Calculated properties

the aqueous equilibrium [GeF4(OH)(H2O)]⁻ + HF ⇌ [GeF5(H2O)]⁻ + H2O by r2SCAN-D4/SMD//B3LYP-D4 with 12 explicit outer waters (remark: not checked against measurements, and ωB97M-V/SMD's mean absolute error on binding constants is 1.8 log units) → log10 equilibrium constant (25 °C) 3.3